Formula & System & Theory & Remark & net growth per cycle (GPC) of Ir at 200 °C [atoms/nm²] & net growth per cycle (GPC) of Ir at 300 °C [atoms/nm²] \\
\hline
thermal ALD cycle Ir(acac)(CO)$_{2}$ / purge / H$_{2}$ / purge for Ir on Ir(111) & doses: 10 Pa for 2 s then 100 Pa for 10 s, with 5 s purges, acac: acetylacetonate & a mean-field microkinetic model on r2SCAN+rVV10//rev-vdW-DF2 (worse than guessing on published processes) & this model missed its lab check; the model has no sink for the precursor's carbon, so any that stays limits growth; self-limited growth & 0.44 & 3.1 \\